Simulation summary

Q: What does DFT-r2SCAN give for a (011) slab of TaSiAs in Pnma, no. 62?
A: The work function is 4.82 eV.

Q: What does DFT-r2SCAN give for Ti11MoSn6 in P-31m, no. 162?
A: The largest atomic moment is 0.90 μB, the magnetisation is 0.00 T, the size of the spin polarisation at Fermi level is 0.00 % and the lead of parallel spins over the best other order is -15 meV per magnetic atom.

Task: estimate the DFT-r2SCAN result for Y12Bi3RhSe8 in C2/m, no. 12.
Answer: bulk modulus 66 GPa

Task: estimate the HSE06+D3 result for wurtzite AlAs in P63mc.
Answer: magnetic moment 0.00 μB per atom

Q: What does r2SCAN+U give for CoRhO3 in R3c?
A: The shear modulus is 83 GPa and the Young's modulus is 218 GPa.

Task: estimate the DFT-PBEsol result for LaBi3O6 in Ia-3, no. 206.
Answer: formation energy -1.77 eV per atom

Task: estimate the DFT-r2SCAN result for CaYGaGeO6 in Pm, no. 6.
Answer: formation energy -2.74 eV per atom

Task: estimate the DFT-r2SCAN result for a (010) slab of Sc2Fe3Co in Cmcm, no. 63.
Answer: surface energy 1.97 J/m²

Q: What does DFT-r2SCAN give for a (110) slab of iron diboride (FeB2) in Pmmn, no. 59 (slab: large)?
A: The adsorption energy of H by r2SCAN is -0.88 eV.

Task: estimate the DFT-r2SCAN result for CoAl6Ge2 in P-62m, no. 189.
Answer: energy of the cheapest swap of two unlike atoms 0.75 eV

Task: estimate the DFT-r2SCAN result for a (311) slab of PdAuIn2 in Fm-3m, no. 225.
Answer: surface energy 0.68 J/m²

In experiments on VN (Fm-3m), the work function is 3.56 eV.
Q: What does DFT-r2SCAN give for a (10-10) slab of vanadium mononitride (VN) in P6_3/mmc, no. 194?
A: The work function is 3.58 eV.